Computed values

r²SCAN run on Zn2Ga3AlO8 in R-3m, -3% biaxial strain in the (0001) plane finished: lattice constant a = 5.686 Å, lattice constant c = 14.53 Å, density = 6.061 g/cm³, mean distance to the nearest neighbour = 1.923 Å, shortest distance from Zn to its first shell of neighbours = 1.927 Å, longest distance from Zn to its first shell of neighbours = 1.946 Å
GGA-PBEsol run on HfPt₂Zn in No. 123 finished: resistivity times mean free path, ρλ (in the basal plane) = 33.62 10⁻¹⁶ Ω m², resistivity times mean free path, ρλ (along c) = 5.188 10⁻¹⁶ Ω m², Poisson's ratio (Hill average) = 0.364, longitudinal speed of sound in a polycrystal = 4.107 km/s, transverse speed of sound in a polycrystal = 1.898 km/s, elastic Debye temperature = 253.6 K